Calculated properties

- Li2CaY3S6 in C2/m: r2SCAN unit-cell parameter a 6.752 Å, cell parameter along the b axis 11.70 Å, lattice parameter c 6.774 Å, crystallographic density Dx 3.376 g cm⁻³, mean distance to the closest neighbouring atom 2.739 Å, lattice angle β of the conventional cell 109.4 degrees
- hexagonal BaAg2Sn3 in P6/mmm, No. 191: PBEsol mean density of states in a window of roughly ±0.2 eV centred on EF 0.413 states/eV per atom, shear modulus (VRH average) 15.19 GPa, Young's modulus (Voigt–Reuss–Hill average) 41.75 GPa, C11 69.44 GPa, C12 41.11 GPa, C13 44.25 GPa
- triclinic BeAg2SiTe3S in P1, No. 1: MACE-MPA-0 (machine-learned potential) (remark: without LO-TO splitting) highest phonon wavenumber at q = 0 (without LO–TO splitting) 452 1/cm
- Ti5VC6 in C2/m: SevenNet-0 (machine-learned potential) volume per atom 10.0 Å³ per atom
- triclinic As2S3 in P-1, No. 2, +2% biaxial strain in the (001) plane: HSE06+D3 calculated E_gap 2.81 eV [measured: unstrained As2S3 (amorphous): optical gap = 2.4 eV (Tauc gap, bulk glass, approximate)]
- NaBaTiBiO6 in F-43m: HSE06 (remark: doubtful) orientationally averaged effective hole mass (harmonic average) 1.267 m₀
- tetragonal MnPt2Cd in P4/mmm, No. 123: PET-OMat-S (machine-learned potential) Debye temperature from elastic constants 253.8 K
- cubic NbCo2Ag in Fm-3m, No. 225: PET-OMat-S (machine-learned potential) (remark: without LO-TO splitting) highest phonon wavenumber at q = 0 (without LO–TO splitting) 221 1/cm
- tetragonal Sr5CaMg4 in P4/mmm, No. 123: PET-OMat-S (machine-learned potential) minimum optical phonon frequency ω_min at the Γ point (imaginary modes negative) 35.29 1/cm
- orthorhombic GaB3P2Sb2 in Amm2, No. 38: PBEsol minimum optical phonon frequency ω_min at the Γ point (imaginary modes negative) 43.22 1/cm
- monoclinic La4Bi3Te in P2/c, No. 13: PBEsol volume per atom 34.6 Å³ per atom
- monoclinic TlAgCdS2 in P2/c, No. 13: HSE06 calculated min. direct gap 2.624 eV